Computed values

optB88-vdW//rev-vdW-DF2 run on bond-breaking step MoO2Cl2* → MoOCl2* + O* on oxygen-precovered molybdenum (110), 6.2 O nm⁻², 1.12 nm² cell (remark: the same calculation in rev-vdW-DF2 missed its lab check on clean surfaces' barriers; the layer rearranges into a higher form than its reference, and a lower one may exist) finished: apparent activation energy relative to the gas-phase reactant = -3.17 eV, ΔΔE_TS (covered − clean, each vs. gas phase) = 1.55 eV
RPBE run on Sn_Si substitutional defect at the Σ11 (113) symmetric [1-10]-tilt grain boundary in fluorite CoSi2, one solute atom per 0.94 nm² (remark: not checked against measurements; the fracture surfaces are metastable) finished: Rice-Wang strengthening energy per solute atom (positive = strengthening, negative = embrittling), solute in its most stable site on either fracture surface = -1.40 eV
optB88-vdW//rev-vdW-DF2 run on TiCl4 on the Si/Ti-terminated C54 TiSi2(131) surface (a < b < c setting) (remark: the same calculation in rev-vdW-DF2 missed its lab check) finished: adsorbate binding energy (negative = attractive) = -3.26 eV, formation energy (reference species: Ti(s), HCl(g), H2(g)) = -8.32 eV
binary-encounter-Bethe (BEB) theory on Hartree-Fock orbitals with an ωB97M-V threshold run on gaseous VCl4, name: vanadium tetrachloride (remark: not checked against measurements; its ionization threshold is unsure; Hartree-Fock's electronic state may differ from DFT's) finished: rate coefficient for ionization by electron impact (Maxwell–Boltzmann distribution, k_BT_e = 2 eV) = 4e-16 m³/s, rate coefficient for ionization by electron impact (Maxwell–Boltzmann distribution, k_BT_e = 3 eV) = 3.2e-15 m³/s, rate coefficient for ionization by electron impact (Maxwell–Boltzmann distribution, k_BT_e = 5 eV) = 2.1e-14 m³/s, rate coefficient for ionization by electron impact (Maxwell–Boltzmann distribution, k_BT_e = 10 eV) = 1.1e-13 m³/s